amorphous indium gallium oxide (In:Ga = 1:1 in atomic ratio) with interstitial hydrogen, 180-atom sample no. 5, Fermi level at the conduction band minimum, against ½H2
functional: r2SCAN
remark: a learned potential made the glass; the activation energy is too high, to judge by measurements
lowest formation energy plus long-range migration barrier (charge +1): 0.06 eV